Simulation summary

| Crystal | Symmetry | System | Theory | Remark | Result |
|---|---|---|---|---|---|
| InTe | I4/mcm, tetragonal | Br replacing Te, (001)-oriented, in-plane biaxial strain of +1%, 1 of 16 sites doped | PW91 | doubtful: it includes the strain energy of another functional's geometry | substitution energy -0.16 eV |
| GaAl2As3 | I-4m2, tetragonal | (100)-oriented surface, t_film = 8.0 Å | DFT (PBE) | - | ionization energy 5.22 eV |